orthorhombic O3 Sc1 V1 (Ibca), element: Li / r2SCAN+U / capacity on filling it with Li 23 mAh/g
monoclinic O5 U2 (C2/c) / r2SCAN meta-GGA / capacity on filling it with Li 24 mAh/g
Magnéli phase V5O9 / r2SCAN+U / capacity on filling it with Li 66 mAh/g